{"formula": "clean (110) surface of RuAl", "case": "surface Al atom (bonded to 6 Ru and 3 Al, and to C of the adsorbate; level with the adsorbate-free surface's top heavy atom) beside reacted CF (split into C (on Al and Ru) and F (on Al and Ru)), adsorbed at a surface density of 1.00 × 10¹⁴ per cm²", "xc": "r2SCAN+rVV10", "remark": "other products may be lower", "shortest bond length Al-Ru [Å]": 2.53, "longest bond length Al-Ru [Å]": 2.61, "shortest bond length Al-Al [Å]": 2.92, "longest bond length Al-Al [Å]": 3.01, "bond length Al-C (to the adsorbate) [Å]": 2.36}